* initially clean amorphous HfO$_{2}$ with 2.5 O atoms per nm² replaced by S, 1.20 nm² cell: r²SCAN+rVV10 (remark: a rebuilt layer, which a real surface needn't reach; one patch of a glass that a learned potential made) pre-modification mean Bader charge of surface Hf that becomes bonded to 1 added S 2.68 e, Q$_{Bader}$ (mean, after modification) of surface Hf bonded to 1 added S 2.58 e, initial mean bond distance to back-bonded O neighbours, intact bonds, for surface Hf that takes up 1 added S 2.144 angstrom, mean Hf–O back-bond length after modification, intact back bonds of surface Hf bonded to 1 added S 2.085 angstrom
* initially bare monoclinic ZrO2(-111), after adsorbing 3.0 HCl per nm², 1.33 nm² cell: r²SCAN+rVV10 pre-modification mean Bader charge of surface O that becomes bonded to 1 added H -1.24 e, Q$_{Bader}$ (mean, after modification) of surface O bonded to 1 added H -1.30 e, initial mean bond distance to back-bonded Zr neighbours, intact bonds, for surface O that takes up 1 added H 2.026 angstrom, mean O–Zr back-bond length after modification, intact back bonds of surface O bonded to 1 added H 2.230 angstrom
* initially bare Si0.5Ge0.5(100), with buckled dimers (p(2×2)), after adsorbing 4.9 HF per nm², 1.23 nm² cell: r²SCAN+rVV10 (remark: a rebuilt layer, which a real surface needn't reach; one random arrangement of the alloy) ⟨q$_{Bader}$⟩ before modification, lifted surface Si bonded to 3 added F -0.15 e, mean net Bader charge after modification, lifted surface Si atoms bonded to 3 added F atoms 2.12 e, pre-modification mean bond distance of intact back bonds to Si for lifted surface Si coordinated by 3 added F 2.322 angstrom, average length of the intact Si–Si back bonds after surface modification, for a lifted surface Si bonded to 3 added F 2.315 angstrom
* hydroxylated anatase TiO$_{2}$(001) surface bearing 4.7 terminal OH/nm², after 4.7 OH/nm² were substituted by Br, 1.28 nm² cell: r²SCAN+rVV10 pre-modification mean Bader charge of surface Ti that becomes bonded to 1 added Br 2.31 e, Q$_{Bader}$ (mean, after modification) of surface Ti bonded to 1 added Br 2.26 e, initial mean bond distance to back-bonded O neighbours, intact bonds, for surface Ti that takes up 1 added Br 1.924 angstrom, mean Ti–O back-bond length after modification, intact back bonds of surface Ti bonded to 1 added Br 1.925 angstrom
* surface formed by adsorbing HCl on bare AlN(10-10) at an areal density of 1.1 nm⁻², 0.93 nm² cell: r²SCAN+rVV10 pre-modification mean Bader charge of surface Al that becomes bonded to 1 added Cl 2.43 e, Q$_{Bader}$ (mean, after modification) of surface Al bonded to 1 added Cl 2.50 e, initial mean bond distance to back-bonded N neighbours, intact bonds, for surface Al that takes up 1 added Cl 1.810 angstrom, mean Al–N back-bond length after modification, intact back bonds of surface Al bonded to 1 added Cl 1.887 angstrom
* Si(110) with a full top-site H termination (one H per top Si atom) after adsorbing 1.6 HCl per nm², 1.25 nm² cell: r²SCAN+rVV10 (remark: a rebuilt layer, which a real surface needn't reach) pre-modification mean Bader charge of surface Si that becomes bonded to 1 added H 0.67 e, Q$_{Bader}$ (mean, after modification) of surface Si bonded to 1 added H 1.36 e, average backbond length to Si before the modification for surface Si bound to 1 of the added H (intact backbonds only) 2.346 angstrom, d$_{bb}$(Si–Si), mean over intact back bonds, after modification, surface Si bonded to 1 added H 2.338 angstrom
* surface formed by adsorbing HCl on bare InP(110) at an areal density of 6.1 nm⁻², 1.47 nm² cell: r²SCAN+rVV10 (remark: a rebuilt layer, which a real surface needn't reach) pre-modification mean Bader charge of surface In that becomes bonded to 1 added Cl 0.90 e, Q$_{Bader}$ (mean, after modification) of surface In bonded to 1 added Cl 1.15 e, initial mean bond distance to back-bonded P neighbours, intact bonds, for surface In that takes up 1 added Cl 2.533 angstrom, mean In–P back-bond length after modification, intact back bonds of surface In bonded to 1 added Cl 2.532 angstrom
* initially clean amorphous InGaZnO$_{4}$ with 6.0 O atoms per nm² replaced by S, 1.16 nm² cell: r²SCAN+rVV10 (remark: a rebuilt layer, which a real surface needn't reach; one patch of a glass that a learned potential made) pre-modification mean Bader charge of surface In that becomes bonded to 1 added S 1.93 e, Q$_{Bader}$ (mean, after modification) of surface In bonded to 1 added S 1.84 e, initial mean bond distance to back-bonded O neighbours, intact bonds, for surface In that takes up 1 added S 2.139 angstrom, mean In–O back-bond length after modification, intact back bonds of surface In bonded to 1 added S 2.172 angstrom